At the HSE06 hybrid DFT level, Ag on Ti's site in rutile TiO2 (space group P42/mnm) shows a dNN(Ag–O) at q = -2 of 2.11 Å, a magnitude of the Ag displacement from its lattice site for defect charge -2 of 0.00 Å, a dNN(Ag–O) at q = -3 of 2.17 Å and a magnitude of the Ag displacement from its lattice site for defect charge -3 of 0.00 Å.